Simulation summary

At the r²SCAN with half a core hole level, a hydroxyl's O at interstitial H (charge +1) in amorphous In2O3 (remark: such values missed their lab check; a learned potential made the glass; some sites aren't minima in HSE06; some sites include a lasting rearrangement of the glass) shows a center of gravity of the O K-edge absorption from 528 to 548 eV (mean of 29 sites, 1 eV broadening, energy scale calibrated to the measured ZnO peak) of 539.78 eV, an O K-edge XANES centroid energy (min. of 29 sites, range 528–548 eV, broadening 1 eV, calibrated to the expt. ZnO peak) of 539.02 eV, a max E$_{centroid}$ across 29 sites for O K-edge XAS (528–548 eV, 1 eV broadening, calibrated on the measured ZnO peak) of 540.37 eV, a 1σ scatter in the centre of gravity of the oxygen K-edge absorption among 29 sites of 0.26 eV, an E$_{centroid}$ (O K-edge XAS, 528–548 eV, 1 eV broadening, calibrated to expt. ZnO peak, avg. of the 6 sites bonded to 2 In) of 539.68 eV and an E$_{centroid}$ (O K-edge XAS, 528–548 eV, 1 eV broadening, calibrated to expt. ZnO peak, avg. of the 22 sites bonded to 3 In) of 539.81 eV.
At the r²SCAN with a full core hole level, a hydroxyl's O at interstitial H (charge +1) in amorphous oxide with a metal composition of In:Ga:Zn = 5:1:3 (remark: such values missed their lab check; a learned potential made the glass; some sites aren't minima in HSE06; some sites include a lasting rearrangement of the glass) shows a center of gravity of the O K-edge absorption from 528 to 548 eV (mean of 25 sites, 1 eV broadening, energy scale calibrated to the measured ZnO peak) of 539.34 eV, an O K-edge XANES centroid energy (min. of 25 sites, range 528–548 eV, broadening 1 eV, calibrated to the expt. ZnO peak) of 538.85 eV, a max E$_{centroid}$ across 25 sites for O K-edge XAS (528–548 eV, 1 eV broadening, calibrated on the measured ZnO peak) of 539.73 eV, a 1σ scatter in the centre of gravity of the oxygen K-edge absorption among 25 sites of 0.23 eV, an O K-edge XAS centroid (528–548 eV, 1 eV broadening, calibrated to the measured ZnO peak), averaged over the 8 sites bonded to 2 In and 1 Zn of 539.20 eV and an E$_{centroid}$ (O K-edge XAS, 528–548 eV, 1 eV broadening, calibrated to expt. ZnO peak, avg. of the 7 sites bonded to 3 In) of 539.43 eV.
According to LAK with a full core hole on r²SCAN geometries, a random O atom in a-Ga$_{2}$O$_{3}$ (in the absence of defects) (remark: such values missed their lab check; a learned potential made the glass) has an E$_{centroid}$ (O K-edge XAS, 528–548 eV, 1 eV broadening, calibrated to expt. ZnO peak, avg. of the 56 sites bonded to 3 Ga) of 538.94 eV and an E$_{centroid}$ (O K-edge XAS, 528–548 eV, 1 eV broadening, calibrated to expt. ZnO peak, avg. of the 5 sites bonded to 4 Ga) of 538.96 eV.